Q: What does DFT-LDA give for SrCeHg2 (space group P4/mmm, tetragonal) (remark: doubtful: it includes the strain energy of another functional's geometry)?
A: The ΔH_mix relative to CeHg (Pm-3m) and SrHg (Pm-3m) is 9.725 meV per atom.